DFT results

- unsupported (001) nanosheet comprising 2 cationic layers of orthorhombic Pca21-ZrO<sub>2</sub>, polar axis c, with 1 × (F⁻ added on the positive face and O replaced by F on the negative face) per 27 Å² cell, faces named by its polarization as cut: HSE06 on r2SCAN+rVV10 geometries (remark: not checked against measurements; the film left that phase as it relaxed, and what it became depends on the search) surface excess energy per unit area, averaged over the top and bottom surfaces and referenced to the crystal and free HF and H<sub>2</sub>O at 0 K 0.699 J m-2, energy above the monoclinic bulk (space group P21/c), with HF and H<sub>2</sub>O referenced to the free molecules at 0 K 644.8 meV per cation, vacuum level of the positively polarized surface relative to the negatively polarized surface 0.93 eV
- a free-standing (101) film of 8 cation layers cut from polar orthorhombic (Pca21) HfO2, polar axis c, bare: r2SCAN+rVV10 (remark: not checked against measurements; includes the effect of the field from its faces' net charge; it may have no barrier to the lower form; only metastable) surface excess energy per unit area relative to the parent crystal, averaged over both sides 2.370 J m-2, energy above the bulk monoclinic (P21/c) polymorph 717.7 meV per cation, energy relative to the most stable structure found for this film 6 meV per cation
- a free-standing (101) film of 8 cation layers cut from polar orthorhombic (Pca21) Hf0.5Zr0.5O2, polar axis c, Hf and Zr in alternate planes, 1×2 cell, with 3 × (F⁻ added on the positive face and O replaced by F on the negative face) per 74 Å² cell: PBEsol on r2SCAN+rVV10 geometries (remark: not checked against measurements; includes the effect of the field from its faces' net charge) surface excess energy per unit area, averaged over the top and bottom surfaces and referenced to the crystal and free HF and H<sub>2</sub>O at 0 K 0.804 J m-2, energy above the monoclinic bulk (space group P21/c), with HF and H<sub>2</sub>O referenced to the free molecules at 0 K 286.1 meV per cation, formation energy per surface charge pair from the bare film and HF, with H<sub>2</sub>O as byproduct (negative values are favorable) -3.148 eV